Computed values

Crystal  Space group  System  Method  Remark  Result
NaZr2VF11  C2/m  O-for-F substitution (O(F)) (site 4 of 5), on 1 of 22 sublattice sites  LC-ωPBE  doubtful  calculated largest energy gap near the Fermi level 5.034 eV
V3WMo4  P4/mmm  -  r²SCAN  -  density of states within about 0.4 eV of the Fermi energy 0.608 states/eV per atom
SrNi2ZnF8  Cmmm  -  WC  doubtful  effective mass of electrons 5.46 m_e
Zn3In2Ge3N8  Cmm2  -  GGA-PBEsol  -  density of states within about 0.4 eV of the Fermi energy 0.088 states/eV per atom
Cs2BaZnCdS4  Cm  -  PET-OMat-S (machine-learned potential)  -  volume 32.5 Å³/atom
Ag2CuAl2  R3m  (11-20) surface plane, film 4.3 angstroms in thickness  HSE  -  calculated band gap 0.00 eV
Sr2ZnPBi  Cmc21  -  vdW-DF3-opt1  -  formation energy -0.86 eV per atom
Ta3Nb2VC6  P3m1  Ti-for-Ta substitution (Ti(Ta)) (site 2 of 3), on 1 of 12 sublattice sites  r²SCAN  doubtful: the cells may differ in a second way, such as a distortion that only some of them made, so their differences needn't come from the stated change  density of states within about 0.4 eV of the Fermi energy 0.352 states/eV per atom